When an ordered alloy formed by replacing 1 out of every 16 Mo atoms with Pb in molybdenum in Im$\bar{3}$m (Mo$_{15}$Pb (Pm-3m), neutral cell) is calculated with RPBE, the average cell edge a reduced to the host unit cell is 3.205 Å.